First-principles data

Formula, Symmetry, System, Theory, Remark, Result
RuO2 adsorbed on the Ru(0001) surface precovered with 3.9 × 10^14 O atoms/cm², -, in-plane cell area 1.02 nm², rev-vdW-DF2, "the layer rearranges into a higher form than its reference, and a lower one may exist", net Bader charge of the adsorbate -0.83 e; ΔWF on adsorption 0.25 eV; highest-frequency harmonic mode of the adsorbate 630 cm^-1
otherwise H-terminated 4H-SiC(0001) with bilayer steps, -, "reaction BH3(g) → BH2* + H* (dissociative adsorption) at two neighbouring atoms of a step's edge (bare C and bare C), A = 2.62 nm² per surface cell", r2SCAN+rVV10, -, "zero-point energy correction to the activation energy from the adsorbed state -0.06 eV; zero-point correction to E_TS, with the separated reactants as the zero of energy -0.01 eV; zero-point vibrational energy (ZPVE) correction to the adsorption energy of the reactant before it reacts 0.05 eV; ZPE(product) − ZPE(separated reactants) 0.22 eV"
gas-phase dissociative electron attachment e⁻ + YCl2(NHMe) → YCl(NHMe) + Cl⁻, -, -, ωB97M-V//ωB97X-D3(BJ), not checked against measurements, "E_th (thermochemical, 0 K) 1.88 eV"
hydroxylated bixbyite In2O3(111) (3.4 bridging OH nm⁻²), -, "reaction O-H* + MoO2Cl2 → O-MoO2Cl* + HCl (first ligand exchange), A = 1.78 nm² per surface cell", r2SCAN+rVV10, -, TS distance between the H and Cl atoms that become bonded 1.42 Å; TS distance between the Mo and O atoms that become bonded 1.81 Å; TS bond length of the O–H bond that is cleaved 1.38 Å; TS bond length of the Mo–Cl bond that is cleaved 3.50 Å; minimum possible magnitude of the imaginary frequency at the saddle point 96 cm^-1
diamond cubic elemental silicon, -, "Te on a lattice site next to a Si vacancy, total magnetic moment 2 μB for q = 0 and 1 μB for q = -1", HSE06 + one-dimensional multiphonon theory, "the spin is unsure; from an extrapolated curve; such values missed their lab check badly, and real capture can be far faster", "direct multiphonon-emission cross section for conduction-band electron capture at room temperature, q = 0 2.5e-15 cm²; direct multiphonon-emission cross section for conduction-band electron capture at 150 K, q = 0 4.5e-15 cm²; direct multiphonon-emission cross section for conduction-band electron capture at 450 K, q = 0 1.7e-15 cm²; nonradiative electron capture coefficient at room temperature, direct multiphonon emission, for a center initially in charge state 0 5.2e-08 cm³/s; E_σ for electron capture near 300 K, initial charge state q = 0 -0.02 eV"
wurtzite ZnO alloyed with Mg at 33.3% of the cation sites, -, "(0001)-oriented film at -2% biaxial strain, single Zn32Mg16O48 special quasirandom structure", r2SCAN+rVV10, -, average Born effective charge of Zn perpendicular to the c axis 1.99 e; mean Born effective charge of zinc parallel to the c axis 2.08 e; average Born effective charge of Mg perpendicular to the c axis 1.89 e; mean Born effective charge of magnesium parallel to the c axis 1.95 e; average Born effective charge of O perpendicular to the c axis -1.95 e; mean Born effective charge of oxygen parallel to the c axis -2.03 e
"hydroxylated monoclinic HfO2(-111), with 2.3 terminal OH and 2.3 bridging OH per nm²", -, "reaction O-H* + SiMe3(NC4H8) → O-SiMe3* + pyrrolidine (first ligand exchange), 1.31 nm² cell", r2SCAN+rVV10, not checked against measurements, adsorption energy before reaction (negative if bound) -1.38 eV; ΔE_rxn from the separated reactants to the separated products -1.01 eV; energy change from separated reactants to products still adsorbed on the surface -1.61 eV; product desorption energy 0.59 eV
Co(NO)* → Co* + NO* on the Co/Si-terminated CoSi(100) surface, -, -, harmonic transition-state theory on RPBE//rev-vdW-DF2, an earlier saddle may be higher, "log10(k_1/s⁻¹), forward step, T = 200 °C 5.8; log10(k_1/s⁻¹), forward step, T = 300 °C 7.0; log10(k_1/s⁻¹), forward step, T = 400 °C 7.9; log10 of the reverse reaction rate per site in s⁻¹ at unit coverages and 300 °C 9.4"
R-type (AbA BcB) heterobilayer of MoSSe atop MoSe2 (S-Mo-Se with S at the interface), -, "registry given bottom first, anions in caps, strained to a shared lattice constant a", LDA, not checked against measurements, "E_v vs. top-surface vacuum level -4.754 eV; E_C − E_vac,top -3.925 eV"
V_Si near the interface of a pseudomorphic Si0.5Ge0.5 epilayer on Si(001), -, "distance into Si0.5Ge0.5 from interface 1: 2.1 Å, first coordination shell of 2 Ge and 2 Si", r2SCAN, one site in one model; a nearby site is lower; a lower state of another sort isn't counted; the same calculation in HSE06 missed its lab check, U_eff = E(q+1) + E(q−1) − 2E(q) at q = -1 0.09 eV
wurtzite AlN, P63mc, "interstitial Fe, charge +2, no free-carrier scattering, averaged over directions", HSE06 (partly with r2SCAN force constants) + T-matrix and Boltzmann transport, the same calculation in r2SCAN missed its lab check on dopants that give free carriers; the defect's scattering is probably a little low, "lattice contribution to the thermal conductivity at room temperature with 1 × 10¹⁷ defects per cm³ 340 W/m·K; κ_ph (T = 300 K, n_def = 1 × 10¹⁸ cm⁻³) 335 W/m·K; lattice thermal conductivity (LTC) with 1 × 10^19 defects/cm^3 at room temperature 300 W/m·K; lattice thermal conductivity at room temperature for a defect concentration of 1 × 10²⁰ cm⁻³ 169 W/m·K; 300 K lattice thermal conductivity at a defect density of 1E21 cm-3 55.8 W/m·K"
gas-phase reaction InH2(nPr) → InH + C3H8, -, -, ωB97M(2)//PBE0-D3(BJ), not checked against measurements, "heat of reaction at 298 K (ΔH, negative if exothermic) -25.8 kJ mol⁻¹"